Q: What does LDA+SOC give for CoIr [Fddd]?
A: The net magnetic moment is 0.4 μB per atom.